Calculations on a (11-20) slab of trigonal lanthanum aluminum tungsten oxide (LaAlWO$_6$) in P312, No. 149 (5.1 Å thin film) with HSE06 yield a γ$_{surf}$ of 0.89 J/m².
Calculations on a (010) slab of monoclinic titanium selenide (Ti$_3$Se$_4$) in C2/m, No. 12 (5.2 Å thin film) with HSE06 (remark: doubtful: it includes the strain energy of another functional's geometry) yield a γ$_{surf}$ of 0.54 J/m².
Calculations on the (110) surface of Ba2Cd in I4/mmm (14.8 Å film) with MACE-MPA-0 (machine-learned potential) yield a γ$_{surf}$ of 0.32 J/m².
Calculations on the (0001) surface of Cu3Sn in P63/mmc (8.5 Å film) with r²SCAN yield a γ$_{surf}$ of 1.02 J/m².
Calculations on a (10-10) slab of trigonal Fe-Co compound Fe$_7$Co$_2$ in P-3m1, No. 164 (13.7 Å thin film) with HSE06 (remark: doubtful: it includes the strain energy of another functional's geometry) yield a γ$_{surf}$ of 2.38 J/m².
With r²SCAN, we obtain for the (110) surface of LaYRuPd in F-43m (4.9 Å film) a γ$_{surf}$ of 0.90 J/m².
With PET-OMAD-S (machine-learned potential), we obtain for a (010) slab of monoclinic iridium diphosphide in P2$_1$/c, No. 14 (5.8 Å thin film) a γ$_{surf}$ of 1.85 J/m².
Calculations on a (110) slab of tetragonal Nb-W compound Nb$_8$W in I4/mmm, No. 139 (13.8 Å thin film) with HSE06 (remark: doubtful: it includes the strain energy of another functional's geometry) yield a γ$_{surf}$ of 2.31 J/m².
With PET-MAD-S 1.6 (machine-learned potential), we obtain for a (110) slab of orthorhombic Ti-V compound Ti$_3$V in Cmcm, No. 63 (10.8 Å thin film) a γ$_{surf}$ of 2.26 J/m².
Calculations on a (110) slab of cubic Li-Sc-Pd-Sn compound LiScPdSn in F-43m, No. 216 (9.1 Å thin film) with PBEsol yield a γ$_{surf}$ of 1.30 J/m².
Calculations on the (10-10) surface of U3O8 in P-62m (5.9 Å film) with MACE-MPA-0 (machine-learned potential) yield a γ$_{surf}$ of 0.69 J/m².
With PET-OMat-S (machine-learned potential), we obtain for a (110) slab of tetragonal Al$_2$GeTe in I-42d, No. 122 (19.0 Å thin film) a γ$_{surf}$ of 0.54 J/m².
Calculations on a (010) slab of monoclinic copper hafnium sulfide (Cu$_2$HfS$_3$) in P2$_1$/m, No. 11 (9.1 Å thin film) with r2SCAN+D3(BJ) yield a γ$_{surf}$ of 0.85 J/m².
Calculations on the (101) surface of Mg2Pt4Pd2B in I4/mmm (18.6 Å film) with HSE06 (remark: doubtful: it includes the strain energy of another functional's geometry) yield a γ$_{surf}$ of 1.70 J/m².
Calculations on a (11-20) slab of hexagonal yttrium gold silicide (YAuSi) in P6$_3$mc, No. 186 (10.6 Å thin film) with r²SCAN yield a γ$_{surf}$ of 1.51 J/m².
With LDA, we obtain for a (11-20) slab of hexagonal Mn$_4$GaC$_2$As in P-6m2, No. 187 (4.4 Å thin film) (remark: doubtful: it includes the strain energy of another functional's geometry) a γ$_{surf}$ of 2.41 J/m².
Calculations on a (010) slab of double perovskite Ca$_2$ScSbO$_6$ (11.3 Å thin film) with HSE06 yield a γ$_{surf}$ of 1.41 J/m².
Calculations on a (010) slab of orthorhombic hafnium ruthenium silicide (HfRuSi) in Pnma, No. 62 (8.1 Å thin film) with mBEEF (remark: doubtful: it includes the strain energy of another functional's geometry) yield a γ$_{surf}$ of 2.61 J/m².
Calculations on a (11-20) slab of rhombohedral strontium bismuth oxide (SrBiO$_3$) in R-3, No. 148 (12.2 Å thin film) with rVV10 (remark: doubtful: it includes the strain energy of another functional's geometry) yield a γ$_{surf}$ of 0.76 J/m².
With r²SCAN, we obtain for a (100) slab of orthorhombic caesium iodate in Pmn2$_1$, No. 31 (13.1 Å thin film) a γ$_{surf}$ of 0.25 J/m².
With PBEsol, we obtain for a (010) slab of monoclinic barium calcium niobium oxide (Ba$_2$CaNbO$_6$) in C2/m, No. 12 (5.9 Å thin film) a γ$_{surf}$ of 0.92 J/m².
With HSE06, we obtain for the (010) surface of MoAs2 in C2/m (9.8 Å film) (remark: doubtful: it includes the strain energy of another functional's geometry) a γ$_{surf}$ of 1.60 J/m².
Calculations on a (10-10) slab of trigonal iron silicide (Fe$_5$Si) in P-3m1, No. 164 (13.6 Å thin film) with LDA (remark: doubtful: it includes the strain energy of another functional's geometry) yield a γ$_{surf}$ of 3.49 J/m².
Calculations on the (11-20) surface of TiSi2C3 in P3m1 (9.4 Å film) with PBEsol yield a γ$_{surf}$ of 2.34 J/m².
Calculations on a (10-10) slab of hexagonal Hf-Pt-Cu-Zn compound Hf$_3$PtCu$_2$Zn$_3$ in P-62m, No. 189 (11.8 Å thin film) with GAM (remark: doubtful: it includes the strain energy of another functional's geometry) yield a γ$_{surf}$ of 2.24 J/m².
With PBEsol, we obtain for a (10-10) slab of hexagonal scandium cobalt germanide (ScCoGe) in P-62m, No. 189 (22.0 Å thin film) a γ$_{surf}$ of 2.19 J/m².
Calculations on a (110) slab of tetragonal Ni-Au-Cu compound NiAu$_4$Cu$_5$ in P4/mmm, No. 123 (4.1 Å thin film) with r²SCAN yield a γ$_{surf}$ of 1.42 J/m².
Calculations on a (110) slab of cubic palladium silver antimonide (Pd$_2$AgSb) in Fm-3m, No. 225 (9.1 Å thin film) with r2SCAN+SOC yield a γ$_{surf}$ of 0.79 J/m².
With PBEsol, we obtain for the (100) surface of BaSr8Ca4 in I4/m (14.8 Å film) a γ$_{surf}$ of 0.47 J/m².
Calculations on the (110) surface of UAu2Al2 in Cmme (4.3 Å film) with PBEsol+SOC (remark: not the ground state) yield a γ$_{surf}$ of 1.42 J/m².
Calculations on a (001) slab of tetragonal calcium yttrium selenide (Ca$_4$YSe$_5$) in I4/mmm, No. 139 (14.6 Å thin film) with PET-MAD-S 1.6 (machine-learned potential) yield a γ$_{surf}$ of 0.42 J/m².
Calculations on the (11-20) facet of Ba2AuN in #166 (6.0 Å slab) with MACE-MPA-0+D3(BJ) (machine-learned potential) yield a γ$_{surf}$ of 0.62 J/m².